Computed values

| compound | space group | system | functional | remark | result |
|---|---|---|---|---|---|
| hexagonal Si3Ti5 | P63/mcm, hexagonal | Ru diffusion by exchange with a vacancy, Ti sublattice, paired with V_Ti, rich limits at the elemental references or the onset of spontaneous vacancy formation, other compounds not considered | RPBE on r2SCAN geometries | the same calculation in r2SCAN missed its lab check; diffusion in real samples may be far faster | activation energy of diffusion with equilibrium vacancies, Ti-rich 5.35 eV; activation energy of diffusion with equilibrium vacancies, Si-rich 4.14 eV |
| zircon-type HfO4Si | - | Si-site vacancy (V_Si), charge -2, spin 1, about C2 symmetry, nucleus: Hf with 8 O at 2.05 to 2.27 Å, 2.05 Å from the atom with the most spin, mean of 2 alike | PBEsol on HSE06 geometries | this charge is never the stable one; the isotropic part lacks core polarization | Hf-177 isotropic HFCC -2.96 MHz; dipolar ¹⁷⁷Hf hyperfine coupling constant T (A∥ = a_iso + 2T) 1.39 MHz |
| C2H4* -> CH2CH* + H* on γ-TiAl(110) with Al termination | - | - | optB88-vdW//rev-vdW-DF2 | not checked against measurements | reaction energy E_rxn, non-interacting separate adsorbates -0.74 eV |
| gaseous Zn(N(CH3)2)Cl | - | - | ωB97X-D3(BJ) | - | μ_tot 2.18 D |